{"compound": "ZrSe2 on PtTeS", "method": "HSE06 with r²SCAN's spin-orbit shift", "computed energy gap of the bottom layer [eV]": 1.230, "computed energy gap of the top layer [eV]": 1.075}
{"compound": "bilayer with SnSe on top of In2Se3-oct", "method": "HSE06 with r²SCAN's spin-orbit shift", "remark": "unreliable, as it has next to no gap", "computed energy gap of the bottom layer [eV]": 1.504, "computed energy gap of the top layer [eV]": 1.510}
{"compound": "bilayer with SnS on top of MoTe2", "method": "HSE06 with r²SCAN's spin-orbit shift", "computed energy gap of the bottom layer [eV]": 1.367, "computed energy gap of the top layer [eV]": 2.126}
{"compound": "bilayer with MoTe2 on top of GeSe", "method": "HSE06 with r²SCAN's spin-orbit shift", "computed energy gap of the bottom layer [eV]": 1.819, "computed energy gap of the top layer [eV]": 1.367}
{"compound": "bilayer with phosphorene on top of MoSeTe", "method": "HSE06 with r²SCAN's spin-orbit shift", "computed energy gap of the bottom layer [eV]": 1.592, "computed energy gap of the top layer [eV]": 1.554}
{"compound": "antimonene on HfS2", "method": "HSE06 with r²SCAN's spin-orbit shift", "remark": "unreliable, as it has next to no gap", "computed energy gap of the bottom layer [eV]": 2.007, "computed energy gap of the top layer [eV]": 1.466}
{"compound": "bilayer with PtTe2 on top of GaS", "method": "HSE06 with r²SCAN's spin-orbit shift", "computed energy gap of the bottom layer [eV]": 3.297, "computed energy gap of the top layer [eV]": 0.646}
{"compound": "bilayer with HfSeS on top of PdSe2", "method": "HSE06 with r²SCAN's spin-orbit shift", "computed energy gap of the bottom layer [eV]": 2.252, "computed energy gap of the top layer [eV]": 1.411}
{"compound": "bilayer with MoSTe on top of MoSeS", "method": "HSE06 with r²SCAN's spin-orbit shift", "computed energy gap of the bottom layer [eV]": 1.938, "computed energy gap of the top layer [eV]": 1.490}
{"compound": "bilayer with MgAl2Se4 on top of WSi2N4", "method": "HSE06 with r²SCAN's spin-orbit shift", "computed energy gap of the bottom layer [eV]": 2.730, "computed energy gap of the top layer [eV]": 2.101}
{"compound": "bilayer with In2Se3-tet on top of MgPSe3", "method": "HSE06 with r²SCAN's spin-orbit shift", "computed energy gap of the bottom layer [eV]": 3.039, "computed energy gap of the top layer [eV]": 1.504}
{"compound": "bilayer with PbFI on top of WSe2", "method": "HSE06 with r²SCAN's spin-orbit shift", "computed energy gap of the bottom layer [eV]": 1.720, "computed energy gap of the top layer [eV]": 2.774}
{"compound": "bilayer with MoTeS on top of ZrSe2", "method": "HSE06 with r²SCAN's spin-orbit shift", "computed energy gap of the bottom layer [eV]": 1.075, "computed energy gap of the top layer [eV]": 1.490}
{"compound": "bilayer with MoxW1−xTe2 (x = 0.75) on top of MoSeS", "method": "HSE06 with r²SCAN's spin-orbit shift", "computed energy gap of the bottom layer [eV]": 1.938, "computed energy gap of the top layer [eV]": 1.328}
{"compound": "bilayer with SnS on top of HfS2", "method": "HSE06 with r²SCAN's spin-orbit shift", "computed energy gap of the bottom layer [eV]": 2.007, "computed energy gap of the top layer [eV]": 2.126}
{"compound": "SnSe2 on MoSi2N4", "method": "HSE06 with r²SCAN's spin-orbit shift", "computed energy gap of the bottom layer [eV]": 2.396, "computed energy gap of the top layer [eV]": 1.452}
{"compound": "bilayer with GaSe on top of MoSSe", "method": "HSE06 with r²SCAN's spin-orbit shift", "computed energy gap of the bottom layer [eV]": 1.938, "computed energy gap of the top layer [eV]": 2.983}
{"compound": "bilayer with MoTeSe on top of WSeS", "method": "HSE06 with r²SCAN's spin-orbit shift", "computed energy gap of the bottom layer [eV]": 1.904, "computed energy gap of the top layer [eV]": 1.592}
{"compound": "bilayer with SnS on top of PbFI", "method": "HSE06 with r²SCAN's spin-orbit shift", "computed energy gap of the bottom layer [eV]": 2.774, "computed energy gap of the top layer [eV]": 2.126}
{"compound": "bilayer with PtSeS on top of WSSe", "method": "HSE06 with r²SCAN's spin-orbit shift", "computed energy gap of the bottom layer [eV]": 1.904, "computed energy gap of the top layer [eV]": 2.111}
{"compound": "bilayer with ZrNBr on top of BiI3", "method": "HSE06 with r²SCAN's spin-orbit shift", "computed energy gap of the bottom layer [eV]": 2.164, "computed energy gap of the top layer [eV]": 2.579}
{"compound": "bilayer with HfSSe on top of SnS2", "method": "HSE06 with r²SCAN's spin-orbit shift", "computed energy gap of the bottom layer [eV]": 2.457, "computed energy gap of the top layer [eV]": 1.411}
{"compound": "bilayer with WSeS on top of MoxW1−xS2 (x = 0.75)", "method": "HSE06 with r²SCAN's spin-orbit shift", "computed energy gap of the bottom layer [eV]": 2.064, "computed energy gap of the top layer [eV]": 1.904}
{"compound": "bilayer with MoxW1−xTe2 (x = 0.5) on top of PtSTe", "method": "HSE06 with r²SCAN's spin-orbit shift", "computed energy gap of the bottom layer [eV]": 1.230, "computed energy gap of the top layer [eV]": 1.286}
{"compound": "bilayer with HfSe3 on top of phosphorene", "method": "HSE06 with r²SCAN's spin-orbit shift", "computed energy gap of the bottom layer [eV]": 1.554, "computed energy gap of the top layer [eV]": 1.053}
{"compound": "PtSeTe on MoSeS", "method": "HSE06 with r²SCAN's spin-orbit shift", "computed energy gap of the bottom layer [eV]": 1.938, "computed energy gap of the top layer [eV]": 1.131}
{"compound": "Sb2Te3 on WSSe", "method": "HSE06 with r²SCAN's spin-orbit shift", "computed energy gap of the bottom layer [eV]": 1.904, "computed energy gap of the top layer [eV]": 0.718}
{"compound": "bilayer with WSi2N4 on top of TiNBr", "method": "HSE06 with r²SCAN's spin-orbit shift", "remark": "unreliable, as it has next to no gap", "computed energy gap of the bottom layer [eV]": 1.597, "computed energy gap of the top layer [eV]": 2.730}
{"compound": "bilayer with PbFI on top of MoSTe", "method": "HSE06 with r²SCAN's spin-orbit shift", "computed energy gap of the bottom layer [eV]": 1.490, "computed energy gap of the top layer [eV]": 2.774}
{"compound": "bilayer with ZrSeS on top of Sb2Te3", "method": "HSE06 with r²SCAN's spin-orbit shift", "computed energy gap of the bottom layer [eV]": 0.718, "computed energy gap of the top layer [eV]": 1.376}
{"compound": "bilayer with PtTeSe on top of In2Se3-oct", "method": "HSE06 with r²SCAN's spin-orbit shift", "computed energy gap of the bottom layer [eV]": 1.504, "computed energy gap of the top layer [eV]": 1.131}
{"compound": "bilayer with PtSSe on top of ZrS2", "method": "HSE06 with r²SCAN's spin-orbit shift", "computed energy gap of the bottom layer [eV]": 1.981, "computed energy gap of the top layer [eV]": 2.111}